formula & case & theory & remark & Zn 2p core-level shift (CLS) from the mean Zn binding energy in the pristine film [eV] \\
\hline
In-Ga-Zn oxide (amorphous, 2:1:3 metal atomic ratio) & Zn atom (neighbours O at 1.95, 1.96, 1.99 and 2.13 Å; nearest metal Ga at 2.80 Å), quenched sample no. 5, free of defects & r2SCAN ΔSCF & not checked against measurements; a learned potential made the glass & 0.32 \\
amorphous Ga-Zn oxide (Ga:Zn = 1:5) & Zn atom (neighbours O at 1.91, 2.02 and 2.03 Å; H at 1.70 Å; nearest metal Zn at 2.79 Å; 1.7 Å from the defect) at an O vacancy holding two H (charge 0; as two H on metals; the missing O was bonded to 1 Ga and 3 Zn; nearest metals Ga at 1.8 Å, Zn at 2.0 Å, Zn at 2.7 Å, Zn at 2.8 Å and Zn at 3.1 Å) & LAK ΔSCF on r2SCAN geometries & not checked against measurements; a learned potential made the glass & 0.10 \\
amorphous Ga-Zn oxide (Ga:Zn = 1:2) & Zn atom (with a share of the trapped electrons; neighbours O at 1.94, 2.11 and 2.26 Å; nearest metal Zn at 2.37 Å; 3.62 Å from the defect) at interstitial H (charge -1; as a hydroxyl; nearest metals Ga at 2.3 Å, Zn at 2.4 Å, Ga at 2.6 Å, Ga at 2.7 Å and Zn at 2.8 Å) & HSE06 ΔSCF on r2SCAN geometries & not checked against measurements; a learned potential made the glass; it may ionize in a larger cell; metals trap two of the electrons, and in HSE06 such forms are almost never as stable as charge +1; without the cell's charged background, about 0.2 eV higher per unit of positive charge & -0.63 \\